Calculated properties

HSE06 gives a neutral Zn interstitial in Zn6S5Se (space group Cm) (36-atom cell) a calculated largest Eg near the Fermi energy of 1.295 eV and a calculated highest occupied to lowest unoccupied eigenvalue gap of 1.284 eV.
Hartree-Fock predicts that RhInNa₂O₄ (space group P2/m, #10) has a calculated largest Eg near the Fermi energy of 12.89 eV and a calculated highest occupied to lowest unoccupied eigenvalue gap of 12.89 eV.
HSE06 gives a slab model of the (010) surface of SnZn₅Sc₆ (slab thickness ca. 7 Å, Miller indices {110} in the underlying cubic lattice, Mg substitution at the outermost Sc positions) an average DOS within approximately ±0.2 eV of the Fermi level of 0.429 states/eV per atom.
MACE-MPA-0 (machine-learned potential) gives AuIr₂La₂ (space group P2/m, #10) an average volume per atom of 24 Å³ per atom.
PBEsol+DMFT gives LuY2Fe3Co6 (space group R-3m) a calculated band gap of 0.0 eV.
r²SCAN predicts that the Cu₃TlS₂(110) surface (space group C2/m, #12) (10.9 Å slab) has a surface energy per unit area of 0.3 J/m2.
HSE06 predicts that the Mn₂PbCl₆(101̄1) surface (space group P3̄1m, #162) (12.4 Å slab) has an ionization potential (IP) of 7.4 eV.
PBEsol predicts that a two-dimensional structure of NiPt₃O₈ has an ionization potential (IP) of 7.1 eV.
r²SCAN gives Ra2CaSeO6 (space group Fm-3m) a unit-cell parameter a of 8.339 angstrom, a theoretical density of 7.641 g/cm^3, an average distance from each atom to its closest neighbor of 2.108 angstrom and a shortest interatomic distance d_min of 1.832 angstrom.
HSE06 gives Zn₂Au₂ScSr (space group C2/m, #12) an average DOS within approximately ±0.4 eV of the Fermi level of 0.603 states/eV per atom.
r2SCAN+rVV10 predicts that Au substituting for Pd in Hf2FePdCu2Al2 (space group Pmm2) (1 in 4) (remark: doubtful: it includes the strain energy of another functional's geometry) has a substitutional energy of 0.5 eV.
r2SCAN+D3(BJ)+SOC gives neutral S on the Se site (S_Se) (site 4 of 5) in ordered PtS₀.₈SeTe₀.₂ (space group P3m1, #156) (45-atom supercell, elemental reference states) (remark: doubtful: it includes the strain energy of another functional's geometry) a defect formation energy of -0.1 eV.
PBEsol+DMFT gives PdPtCoV (space group I4̄m2, #119) a largest screened d-shell local moment in the paramagnetic phase of 0.718 μB and a highest instantaneous on-site magnetic moment of the d electrons of 1.982 μB.
PBEsol gives the (101) surface of HfTa4Nb5 (space group P4/mmm) (9.7 Å film) a WF of 3.8 eV.
PBEsol gives neutral P on the Pd site (P_Pd) in Pd₂ZrP₂ (space group P3̄m1, #164) (30-atom supercell, elemental reference states) a defect formation energy of 1.8 eV.
PBEsol predicts that ScLi₂SbS₄ (space group P2/m, #10) has a bulk modulus of 54 GPa.
HSE06 predicts that the (101) surface of YB2C2 (space group I4/mcm) (6.4 Å film) has an average DOS within approximately ±0.2 eV of the Fermi level of 0.279 states/eV per atom.
HSE06 predicts that the GeSi₅(001) surface (space group P2₁/m, #11) (9.5 Å slab, dangling bonds saturated with H) has a centre-to-centre vertical distance between the film's highest and lowest atoms other than hydrogen of 7.090 angstrom and a shortest distance between non-H atoms of 2.341 angstrom.
AM05 gives InPd₅Sb (space group P4/mmm, #123) an average DOS within approximately ±0.4 eV of the Fermi level of 0.234 states/eV per atom.
SG4 predicts that a neutral H interstitial in P (space group Amm2) (24-atom cell, from the pure elements) (remark: doubtful: it includes the strain energy of another functional's geometry) has a defect formation energy of 0.5 eV.
r²SCAN gives the (10-10) surface of Ti3Al (space group P63/mmc) (14.8 Å film) a WF of 3.4 eV.
PBEsol+D3 gives a H-on-O substitution (H_O) in AuOCl (space group R3̄, #148) (1 out of 12) (remark: doubtful: it includes the strain energy of another functional's geometry) a substitutional energy of 1.1 eV.
MACE-MPA-0 (machine-learned potential) predicts that a Li-on-In substitution (Li_In) in α′-InAg₃ (space group Pm3̄m, #221) (1 out of 8) has a substitutional energy of -0.5 eV.
LDA predicts that a Sn-on-Bi substitution (Sn_Bi) in BiTeSe₄ (space group P1̄, #2) (1 out of 6) (remark: doubtful: it includes the strain energy of another functional's geometry) has a substitutional energy of -0.6 eV.
r²SCAN gives neutral Ca on the Pt site (Ca_Pt) (next to 3 Ca, 2 Ga and 4 Sn) in Sn₃GaPt₂Ca₂ (space group Cm, #8) (32-atom supercell, elemental reference states) (remark: doubtful) a defect formation energy of 3.0 eV.
mBEEF predicts that ordered BaMgSi₀.₅Ge₀.₅ (space group Pmc2₁, #26) has an effective mass of electrons of 2.03 mₑ.
TM predicts that a Na-on-Sr substitution (Na_Sr) in Bi₂Mg₂Sr (space group P1̄, #2) (1 out of 5) (remark: doubtful: it includes the strain energy of another functional's geometry) has a substitutional energy of 1.3 eV.
HSE12s gives Mo₁₃V₂ (space group P1̄, #2) a calculated band gap of 0.0 eV.
PBEsol gives the TiHfN(001) surface (space group C2/m, #12) (9.7 Å slab) a WF of 3.8 eV.
vdW-DF3-opt1 gives SnRbTe₂S (space group P1̄, #2) a calculated band gap of 0.8 eV.
PBEsol gives ordered Sc₄SnSe₀.₅S₂.₅ (space group Immm, #71) a ΔEf of -1.6 eV per atom.
PET-MAD-S 1.6 (machine-learned potential) gives Pd₂YSi (space group P6₃/mmc, #194) a lowest zone-center optical phonon frequency (negative if imaginary) of 78.45 cm-1.